Computed values

[PBE+D3(BJ)] rhombohedral ordered Ga0.6Al0.4P [R3m] (remark: doubtful: it includes the strain energy of another functional's geometry): E_form = -0.47 eV per atom
[PBEsol] orthorhombic CsScHf2O6 [Amm2] (remark: doubtful: it includes the strain energy of another functional's geometry): E_form = -3.08 eV per atom
[PBE] tetragonal Cs2CuAlI6 [P4/mmm]: E_form = -0.93 eV per atom
[LDA] cubic NbN [Fm-3m]: E_form = -1.42 eV per atom; vs measured: NbN (phase not stated): formation enthalpy -59 kcal/mol (298 K)
[PW91] rhombohedral Sr2LaRuO6 [R-3] (remark: not the ground state): E_form = -2.47 eV per atom
[rSCAN] tetragonal ordered SnZr0.5Ti0.5O3 [P4mm] (remark: doubtful: it includes the strain energy of another functional's geometry): E_form = -2.59 eV per atom
[optB86b-vdW] cubic CoRh2 [Fm-3m] (remark: doubtful: it includes the strain energy of another functional's geometry): E_form = 0.51 eV per atom
[MACE-MPA-0 (machine-learned potential)] tetragonal Lu4Sb2O [I4/mmm] (remark: doubtful: it relaxed to a cell whose proportions differ from the given one's by over 8%): E_form = -1.36 eV per atom